Computed values

According to phonons alone in r2SCAN, at 300 K, Sc₃GaO (scandium gallium oxide) [Pm-3m, No. 221] has an electron λ_mfp (300 K, r2SCAN, any SOC correction applied) of 4.6 nm and a phonon-limited electrical resistivity at 300 K of 32.50 μΩ·cm.
At the HSE06 with spin-orbit coupling where it matters, averaged at 300 K, over all directions level, ordered ZnSe₀.₈S₀.₂ [P3m1, No. 156] shows a HSE06 mean hole effective mass m_h* of 0.65 mₑ.